## Ba2NiAs2 [C2/m]
r2SCAN results
mass per unit volume: 5.47 g/cm^3
E_hull (compound itself excluded from the hull): 106 meV/atom
atomization energy per atom: 3.86 eV/atom
N(E_F): 0.27 per eV per atom

## Bi3 Ga1 Se6 [P-3m1]
r2SCAN+rVV10 results
mass per unit volume: 6.77 g/cm^3
E_hull (compound itself excluded from the hull): 93 meV/atom
atomization energy per atom: 3.10 eV/atom